{"formula": "PdSeS", "sg": "#19", "xc": "strained cells' stresses (r2SCAN+rVV10)", "longitudinal elastic stiffness given to AMSET [GPa]": 81}
{"formula": "Mg5Te4S", "sg": "#82", "case": "temperature: 900, bands: hse06, carriers: electrons, doping: 19", "xc": "strained cells' stresses (r2SCAN+rVV10)", "longitudinal elastic stiffness given to AMSET [GPa]": 62}
{"formula": "Zn2BeO3", "sg": "#44", "xc": "strained cells' stresses (r2SCAN+rVV10)", "longitudinal elastic stiffness given to AMSET [GPa]": 257}
{"formula": "MgHg3S4", "sg": "I-42m", "case": "temperature: 900, bands: hse06, carriers: holes, doping: 19", "xc": "strained cells' stresses (r2SCAN+rVV10)", "longitudinal elastic stiffness given to AMSET [GPa]": 81}